Simulation summary

When a surface Pd atom (bonded to 9 Pd, and to O of the adsorbate; 0.1 Å above the adsorbate-free surface's top heavy atom; one of 3 alike) beside intact adsorbed RuO4 on bare Pd(111) slab (adsorbate coverage of 0.95 per nm²) is calculated with RPBE ΔSCF on r2SCAN+rVV10 geometries (remark: its lab check passed, but had no case like this), the Pd 3d5/2 BE (vs. E_F, one-point calibration to experiment) is 335.35 eV and the ΔBE(Pd 3d5/2) vs. the substrate peak is 0.26 eV.
We ran HSE06 ΔSCF on r2SCAN+rVV10 geometries on a Pd atom (in a molecule with no bond to the surface; bonded to 4 O) of intact adsorbed Pd(acac)2 on hydroxylated α-cristobalite SiO₂(101) (single silanols, 4.9 OH/nm²) (adsorbate coverage of 0.61 per nm²) (remark: its lab check passed, but had no case like this; its calibration, in a metal, may not carry over; less sure for a transition metal in a compound) and found that its binding energy E_b of the palladium 3d5/2 level with respect to the vacuum level of the surface without adsorbates (calibrated to one measured line) is 344.49 eV.